With r2SCAN, we obtain for MgCu2SiSe4 (Pmn21, no. 31) a magnetic moment per atom of 0.00 μ_B/atom.
Calculations on Ga4ZnMg2 (I4/mmm, no. 139) with r2SCAN yield a magnetic moment per atom of 0.00 μ_B/atom.